[DD-RSH-CAM with spin-orbit coupling] sulvanite Cu3NbS4 in P-43m: computed energy by which the lowest direct gap exceeds the band gap with the DD-RSH-CAM functional = 0.56 eV
[hybrid DFT (HSE06)] LiPb₃SiSe₄Br₃ in P3m1: computed Eg = 2.8 eV
[DFT (r2SCAN)] Li₂LaPt₃ in P6/mmm: shear modulus G = 47 GPa, elastic modulus (E) = 125 GPa
[r2SCAN+rVV10] PtBr2F2 in P21/c: volume per atom = 20 Å3/atom
[r2SCAN+rVV10] RuGe₂₀Te₂ in P-3m1, neutral vacant germanium site: change in net magnetic moment per vacancy = 0.00 μB
[DFT (r2SCAN)] BaCaZn₂Ga₂O₇ in Pc: magnetization M = 0.0 μ_B/atom
[r2SCAN+rVV10] K2PdAu2 in Cmce, (010) surface: work function φ = 2.0 eV
[hybrid DFT (HSE06)] HoMo2SbO9 in C2/c (remark: 4f levels left out): computed Eg = 4.2 eV